Computed values

According to BEEF-vdW, intermetallic Ni3Cu2Al (0001) [P-3m1] (18.5 Å slab) has an electron work function of 5.07 eV.
According to DFT-r2SCAN, intermetallic Co4Cu (1 1 0) [I4/m] (11.7 Å slab) has an electron work function of 4.31 eV.
According to rev-vdW-DF2, intermetallic LaPt4CuGa2 (11-20) [R-3m] (10.6 Å slab) has an electron work function of 4.65 eV.
At the DFT-HSE06 level, the (100) surface of Pt4Ni5 [I4/mmm] (11.7 Å film) (remark: doubtful: the cells may be in different spin or electronic states, so their differences needn't come from the stated change) shows an electron work function of 4.47 eV.
According to DFT-r2SCAN, a (1 0 0)-oriented surface of yttrium manganese nickel germanide (YMnNiGe2) [I-4m2] (6.0 Å slab) has an electron work function of 4.05 eV.
According to DFT-HSE06, intermetallic Ta2Nb2Mn (1 1 0) [I4/mmm] (8.9 Å slab) has an electron work function of 4.62 eV.
At the DFT-PBEsol level, CaAg2TeSe4 (1 1 0) [Imma] (14.1 Å slab) shows an electron work function of 4.71 eV.
According to r²SCAN+SOC, intermetallic TiPt5 (1 0 0) [Cmmm] (3.9 Å slab) has an electron work function of 5.29 eV.
According to HISS, the (100) surface of IrZn8 [I4/mmm] (12.2 Å film) has an electron work function of 3.92 eV.
According to DFT-PBEsol, M-fergusonite terbium niobate (0 1 0) (5.5 Å slab) has an electron work function of 5.17 eV.
According to DFT-r2SCAN, intermetallic TiTaMo4 (0 1 0) [Cmmm] (19.1 Å slab) has an electron work function of 3.93 eV.
At the MS1 level, intermetallic VWMoRu (1 1 0) [F-43m] (10.8 Å slab) shows an electron work function of 4.76 eV.
According to DFT-HSE06, a (001)-oriented slab of lanthanum nickel silicide (La2Ni3Si2) (thickness ≈ 12 Å, indices referred to the ordered cell) has an electron work function of 3.63 eV.
According to rev-vdW-DF2, a 2D form of hafnium zirconium niobium sulfide (HfZr2NbS8) [C2/m] (2-layer-thick film) has an electron work function of 5.69 eV.
At the DFT-HSE06 level, the (100) surface of La5NiTe2 [Pbam] (12.1 Å film) shows an electron work function of 2.73 eV.
At the DFT-HSE06 level, intermetallic BaMgAu2Zn2 (10-10) [P-3m1] (3.9 Å slab) (remark: doubtful) shows an electron work function of 3.93 eV.